r2SCAN+U run on tetragonal Pb2MnReO6 (lead manganese rhenium oxide) in I4mm finished: B/G = 2.25, longitudinal sound velocity = 3.65 km s⁻¹, vt = 1.93 km s⁻¹, Debye velocity = 2.16 km s⁻¹, Debye temp. = 267 K, minimal lattice thermal conductivity (k_min) = 0.72 W/mK
r2SCAN meta-GGA run on orthorhombic intermetallic HfFeGa in Amm2 (remark: metallic, and in good metals electrons carry most of the heat) finished: B/G = 1.67, longitudinal sound velocity = 4.78 km s⁻¹, vt = 2.76 km s⁻¹, Debye velocity = 3.06 km s⁻¹, Debye temp. = 366 K, minimal lattice thermal conductivity (k_min) = 0.93 W/mK
r2SCAN meta-GGA run on tetragonal intermetallic HfPdAg in I4mm (remark: metallic, and in good metals electrons carry most of the heat) finished: B/G = 2.61, longitudinal sound velocity = 4.32 km s⁻¹, vt = 2.17 km s⁻¹, Debye velocity = 2.44 km s⁻¹, Debye temp. = 279 K, minimal lattice thermal conductivity (k_min) = 0.71 W/mK
r2SCAN meta-GGA run on hexagonal Au2Ga2Sb (gold gallium antimonide) in P63/mmc (remark: metallic, and in good metals electrons carry most of the heat) finished: B/G = 4.76, longitudinal sound velocity = 3.29 km s⁻¹, vt = 1.33 km s⁻¹, Debye velocity = 1.51 km s⁻¹, Debye temp. = 163 K, minimal lattice thermal conductivity (k_min) = 0.44 W/mK
r2SCAN+rVV10 run on triclinic Sc(OH)Br2·5H2O in P-1 finished: B/G = 2.68, longitudinal sound velocity = 3.85 km s⁻¹, vt = 1.92 km s⁻¹, Debye velocity = 2.16 km s⁻¹, Debye temp. = 287 K, minimal lattice thermal conductivity (k_min) = 0.85 W/mK
r2SCAN+U run on monoclinic CaMo2O2(PO4)2 in C2/c finished: B/G = 1.73, longitudinal sound velocity = 7.24 km s⁻¹, vt = 4.14 km s⁻¹, Debye velocity = 4.59 km s⁻¹, Debye temp. = 598 K, minimal lattice thermal conductivity (k_min) = 1.6 W/mK
r2SCAN meta-GGA run on orthorhombic La2AlSi3 (lanthanum aluminum silicide) in Imm2 (remark: metallic, and in good metals electrons carry most of the heat) finished: B/G = 1.60, longitudinal sound velocity = 5.53 km s⁻¹, vt = 3.23 km s⁻¹, Debye velocity = 3.58 km s⁻¹, Debye temp. = 378 K, minimal lattice thermal conductivity (k_min) = 0.84 W/mK
r2SCAN meta-GGA run on BaSr2LaIn4 in R-3m (remark: metallic, and in good metals electrons carry most of the heat) finished: B/G = 1.91, longitudinal sound velocity = 3.20 km s⁻¹, vt = 1.78 km s⁻¹, Debye velocity = 1.98 km s⁻¹, Debye temp. = 182 K, minimal lattice thermal conductivity (k_min) = 0.36 W/mK
r2SCAN meta-GGA run on tetragonal Zn5TeSe4 in I-4m2 finished: B/G = 2.13, longitudinal sound velocity = 4.32 km s⁻¹, vt = 2.32 km s⁻¹, Debye velocity = 2.59 km s⁻¹, Debye temp. = 268 K, minimal lattice thermal conductivity (k_min) = 0.60 W/mK
r2SCAN meta-GGA run on triclinic AgSF in P-1 (remark: metallic, and in good metals electrons carry most of the heat) finished: B/G = 4.97, longitudinal sound velocity = 3.43 km s⁻¹, vt = 1.37 km s⁻¹, Debye velocity = 1.55 km s⁻¹, Debye temp. = 179 K, minimal lattice thermal conductivity (k_min) = 0.52 W/mK
r2SCAN meta-GGA run on CaRh6Ge3Si in P-6m2 (remark: metallic, and in good metals electrons carry most of the heat) finished: B/G = 2.24, longitudinal sound velocity = 5.80 km s⁻¹, vt = 3.07 km s⁻¹, Debye velocity = 3.43 km s⁻¹, Debye temp. = 413 K, minimal lattice thermal conductivity (k_min) = 1.1 W/mK
r2SCAN meta-GGA run on orthorhombic intermetallic Ta6NbMo5 in Cmmm (remark: metallic, and in good metals electrons carry most of the heat) finished: B/G = 3.67, longitudinal sound velocity = 4.78 km s⁻¹, vt = 2.14 km s⁻¹, Debye velocity = 2.41 km s⁻¹, Debye temp. = 280 K, minimal lattice thermal conductivity (k_min) = 0.77 W/mK
r2SCAN meta-GGA run on rhombohedral intermetallic RuPt4 in R-3m (remark: metallic, and in good metals electrons carry most of the heat) finished: B/G = 3.32, longitudinal sound velocity = 4.49 km s⁻¹, vt = 2.08 km s⁻¹, Debye velocity = 2.35 km s⁻¹, Debye temp. = 284 K, minimal lattice thermal conductivity (k_min) = 0.79 W/mK
r2SCAN+rVV10 run on monoclinic Sr3OTe2 in C2/c finished: B/G = 1.85, longitudinal sound velocity = 3.80 km s⁻¹, vt = 2.13 km s⁻¹, Debye velocity = 2.37 km s⁻¹, Debye temp. = 223 K, minimal lattice thermal conductivity (k_min) = 0.45 W/mK
r2SCAN meta-GGA run on cubic intermetallic NbMnFeGa in F-43m (remark: metallic, and in good metals electrons carry most of the heat) finished: B/G = 2.66, longitudinal sound velocity = 5.24 km s⁻¹, vt = 2.62 km s⁻¹, Debye velocity = 2.94 km s⁻¹, Debye temp. = 360 K, minimal lattice thermal conductivity (k_min) = 0.99 W/mK
r2SCAN meta-GGA run on MgIr2Si2 in P4/nmm (remark: metallic, and in good metals electrons carry most of the heat) finished: B/G = 3.28, longitudinal sound velocity = 5.11 km s⁻¹, vt = 2.38 km s⁻¹, Debye velocity = 2.68 km s⁻¹, Debye temp. = 318 K, minimal lattice thermal conductivity (k_min) = 0.87 W/mK